Simulation summary

When the gas-phase dissociative electron attachment e⁻ + SiClBr2I → SiClBrI⁻ + Br is calculated with PBE0-D3(BJ)//ωB97X-D3(BJ) (remark: not checked against measurements), the thermodynamic energy threshold E_thr at 0 K is 0.67 eV.

We ran r2SCAN-D4/SMD//B3LYP-D4 on the aqueous oxidation of the Si-Si bond of SiH-Si at a corner of a ten-atom cage cut from silicon and capped with H, as on a (111) face (a cluster model of silicon) by HO2⁻ (3 further explicit waters, etchant at 1 mol/L, multistep oxidation) (remark: this method missed its lab check; the change with temperature is unreliable) and found that its log10 of the reaction rate per bond in 1/s from the Eyring equation at 80 °C with 1 M etchant is 6.4.

When Sn substituting for S in free-standing monolayer 1T-HfS₂ is calculated with dielectric-dependent range-separated hybrid r2SCAN (remark: a shallow level, mostly set by the cell's size; depends on the cell's size; a charge is only barely stable; such values missed their lab check), the (+2/+1) CTL above the VBM is 2.01 eV, the (+2/+1) CTL below the CBM is 1.05 eV and the ε(+2/+1) vs. vacuum is -5.49 eV.

We ran r²SCAN on Ca_{Al}–Hᵢ in sapphire (Al₂O₃) (charge 0, C1 symmetry, local vibrational mode: the highest of 2, mainly a stretch of O-H) (remark: the neighbours' giving way would lower it by roughly 3%) and found that its single-mode anharmonic fundamental ν01 is 3212 cm⁻¹, its anharmonic v = 0 → 2 transition wavenumber is 6219 cm⁻¹, its anharmonically corrected fundamental band position after H-to-D exchange is 2375 cm⁻¹, its hydrogen-to-deuterium ratio of anharmonic vibrational wavenumbers is 1.352 and its relative anharmonic correction to the harmonic frequency is -5.9 %.

We ran r2SCAN on r2SCAN+rVV10 geometries on a C atom (bonded to H, C and S, and to Si of the surface) of intact adsorbed thiophene on bare NiSi(010), in the setting Pnma, whose b is the shortest axis (coverage 0.89 per nm²) (remark: the thin slab distorts; the surface is metastable, as it has a lower form) and found that its C Bader charge (ground state) is -0.64 e, its net Bader charge of the core-ionized carbon atom, core-hole charge included is -1.23 e and its Bader electron gain ΔN of the adsorbate in response to core ionization (overestimates the transferred charge) is 0.71.

When Ag grown pseudomorphically on Rh(110) (3 monolayers) is calculated with r2SCAN+rVV10 (remark: the slab's magnetism may be an artefact), the electronic work function (EWF) is 4.25 eV, the nearest-neighbour distance between first-layer atoms and substrate Rh atoms is 2.79 Å, the Bader charge q per atom, first atomic layer is 0.03 e, the size of the outermost atomic layer's Hirshfeld spin moment, per atom is 0.00 Bohr magnetons and the d-band center of the top layer relative to the Fermi level is -4.36 eV.

When a free-standing (010) film of 12 cation layers cut from monoclinic (P21/c) HfO2 (bare) is calculated with r2SCAN+rVV10 (remark: the same calculation in HSE06 missed its lab check; the k-mesh can miss a band edge), the average bulk-referenced IP of the two surfaces is 8.25 eV.

When MoCl5 adsorbed on a full inhibitor layer of methanethiol (bound by MeSH → CH3S* + ½ H2; 7.8 per nm²) on Mo(110) (clean surface) (1.54 nm² cell) is calculated with transition-state theory on optB88-vdW//r2SCAN+rVV10 (remark: not checked against measurements; each molecule is taken to wait as the bound ion; the adsorbed precursor is ionized, so this holds only at about one per cell; with estimated vibrations), the Arrhenius activation energy for molecular desorption (400 °C) is 2.15 eV, the log10 of the rate coefficient for molecular desorption in s⁻¹ at 250 °C is -3.9, the log10 of the rate coefficient for molecular desorption in s⁻¹ at 400 °C is 0.7 and the log10 of the rate coefficient for molecular desorption in s⁻¹ at 550 °C is 3.7.

We ran r2SCAN+rVV10 on the 180° domain wall on (10-10) in wurtzite CdSe (the zigzag inversion boundary IDB*, at +3% biaxial strain across the polar axis) and found that its average bond length of Cd in the domain interior is 2.673 Å, its ⟨d(Cd)⟩ at the DW is 2.676 Å and its Cd mean bond length (moving domain wall, transition state) is 2.718 Å.

When atomic Cl adsorbed on Co/Si-terminated CoSi(100) precovered with 20.5 Co per nm² (1.17 nm² cell) is calculated with rev-vdW-DF2, the minimum bond length from adsorbed-species chlorine to surface cobalt is 2.22 Å.

When an O atom (bonded to 4 Zn; 3.06 Å from the defect) at an O vacancy (charge 0; the missing O was bonded to 1 Ga and 3 Zn; nearest metals Zn at 1.5 Å, Zn at 1.6 Å, Zn at 1.9 Å, Ga at 2.6 Å and Zn at 3.1 Å) in In-Ga-Zn oxide (amorphous, 1:3:6 metal atomic ratio) is calculated with r²SCAN (remark: such values missed their lab check; a learned potential made the glass; includes a lasting rearrangement of the glass), the oxygen-17 quadrupolar coupling C_Q is -2.38 MHz and the electric field gradient asymmetry parameter is 0.27.

When the reaction Hf-O + H2O → Hf-OH + H-O of one molecule with one Hf-O bond in amorphous phase of HfSiO₄ (at one 2.07 Å bond picked as typical, with the attacked Hf bonded to 6 O, and the leaving O to 3 Hf at angles of 98° and 138° to the bond) is calculated with transition-state theory on r2SCAN+rVV10 (remark: not checked against measurements; a learned potential made the glass; other bonds change too; may be several orders of magnitude too high; the search is unsure in glasses with a metal; includes the molecule's move from another atom, where it may react more easily; the attacked bond doesn't fully break; no tunnelling or back reaction), the log10 rate coefficient (s⁻¹, molecule already at the bond, 25 °C) is -9.4.

When the reaction Ru(Me-amd)2(CO)2(g) + 4 NH3(g) → Ru(s) + 8 HCN(g) + 2 CO(g) + 11 H2(g) (Me-amd: N,N'-dimethylacetamidinate) is calculated with RPBE//rev-vdW-DF2 (remark: this method missed its lab check, putting depositions too far uphill), the reaction energy (electronic) is 15.80 eV, the reaction free energy at 200 °C with each gas at 1 bar is 2.49 eV, the reaction free energy at 300 °C with each gas at 1 bar is 0.33 eV and the reaction free energy at 400 °C with each gas at 1 bar is -1.86 eV.

We ran r²SCAN on an O atom (bonded to 1 In and 2 Ga; 2.89 Å from the defect) at interstitial H (charge -1; as a hydroxyl; nearest metals Ga at 2.5 Å, Ga at 2.7 Å, In at 2.8 Å, Ga at 3.2 Å and Zn at 3.2 Å) in amorphous InGaZnO4 (remark: not checked against measurements; a learned potential made the glass; it may ionize in a larger cell; metals trap two of the electrons, and in HSE06 such forms are almost never as stable as charge +1; includes a lasting rearrangement of the glass; without the cell's charged background, about 0.2 eV higher per unit of positive charge; with the core hole its sign may differ) and found that its initial-state oxygen 1s core-electron binding energy minus its mean value in the film without defects is 0.34 eV and its defect-induced initial-state shift in the O 1s binding energy of the same atom is 0.04 eV.

When acetic acid adsorbed on a free monolayer of WSe2 (coverage 0.66 per nm², intact) is calculated with RPBE-D3//r2SCAN+rVV10 (remark: not checked against measurements), the binding energy to the surface (negative if bound) is -0.32 eV.

We ran PBE0-D3(BJ) on gaseous Rh(CH2CHCH2)3 and found that its shortest center-to-ligand Rh-C bond length is 2.123 Å, its maximum rhodium-carbon bond distance, central atom to ligand is 2.215 Å, its q(Rh) from IAO population analysis, central atom is 0.80 e and its Bader atomic charge at the Rh centre is 0.53 e.

When wurtzite AlN with Zn on 8.33% of the cation sites and Zr on 8.33% of the cation sites ((0001) film at +3% biaxial strain, one quasi-random Al40Zn4Zr4N48 cell, single domain) is calculated with r2SCAN+rVV10 (remark: this method missed its lab check), the effective d33 of a film clamped by its substrate, along the film normal is 10.55 pm/V.

When Re on Si's site in 3C-SiC (F-43m) is calculated with r2SCAN with HSE06 band edges (remark: spin-orbit coupling matters here, and is left out; less sure for a partly filled d or f shell; a charge may not be stable; an unsure finite-size correction), the (+3/+2) CTL above the VBM is 0.05 eV and the (+3/+2) CTL below the CBM is 2.17 eV.

When the reactant adduct of the vapor-phase abstraction step Al(C₂H₅)₃ + CH₃ → Al(CH₃CH)(C₂H₅)₂ + CH₄ (doublet) is calculated with ωB97X-D3(BJ), the entropy minus the summed entropies of the isolated reactants, all at 1 bar and 298 K is -127.3 J/(mol K), the additional inter-reactant Al–C bond distance is 2.47 Å, the bond order (Mayer) of the additional Al···C bonding interaction between the reactants is 0.39, the Hirshfeld charge of the first reactant fragment is -0.17 e and the excess of spin-up over spin-down electrons on the first reactant's atoms is 0.18.

When the gas-phase reaction cyclo[C(CH2CH3)CH2CH2CH2CH] → cyclo[C(CH2)CH2CH2CH2CH] + CH3 is calculated with a collision-limit estimate on r2SCAN-D4//PBE0-D3(BJ) with Lindemann falloff (remark: not checked against measurements), the log10 of the upper-bound first-order rate constant (s⁻¹) at 300 °C under 100 Pa of N₂ is -5.9.

When interstitial H near the interface of Al2O3 on Al0.25Ga0.75N(0001) (4.6 Å into the Al0.25Ga0.75N from interface 1, the Ga face, (0001), of Al0.25Ga0.75N against Al2O3, bonded to 1 N at charge +1, bonded to 1 Al + 2 Ga at charge -1) is calculated with HISS (remark: one site in one model; the H stays a proton, with its electrons on the stack's own atoms; its depth differs with its charge; the same calculation in HSE06 missed its lab check), the effective Hubbard correlation energy U of the defect at charge 0 is -1.79 eV.

We ran CCSD(T)//ωB97X-D3(BJ) on the removal of one chlorine atom from an isolated RuCl(OH) molecule to leave Ru(OH) (remark: not checked against measurements) and found that its energy required to break the bond at T = 0 K is 4.31 eV.

When the c-type screw dislocation threading along [0001] in InN (P6₃mc, No. 186) (Burgers vector [0001], line along [0001], core structure: double 6 ring, with its middle columns unbonded, dipole array with cores 21 Å apart) is calculated with r²SCAN (remark: not checked against measurements; the cell has little or no gap, so it may not be converged), the dislocation core energy per unit length (core radius rc = b) is 2.114 eV/Å and the line energy of the dislocation, sum of core energy and elastic strain energy is 2.695 eV/Å.

We ran r2SCAN+rVV10 on polar orthorhombic (Pca21) Hf0.5Zr0.5O2 with Gd on 3.12% of the cation sites, Ga on 3.12% of the cation sites and compensating vacancies on 1.56% of the O sites (stress-free, one quasi-random Hf15Zr15GdGaO63 cell, single domain, axis 1 the long one and 3 along the polarization as counted from fluorite) (remark: not checked against measurements) and found that its stiffness matrix element C44 is 79 GPa, its stiffness matrix element C55 is 77 GPa and its stiffness matrix element C66 is 116 GPa.